{"formula": "zinc-blende GaAs", "sg": "F-43m", "case": "vacancy of As, charge 0, spin 1/2, about Cs symmetry, nucleus: As with 4 Ga at 2.44 to 2.48 Å, 2.48 Å from the atom with the most spin, mean of 2 alike", "xc": "PBEsol on HSE06 geometries", "remark": "this charge is never the stable one; the sign means little, as η is near 1", "quadrupole coupling eQVzz/h of ⁷⁵As [MHz]": 24.2}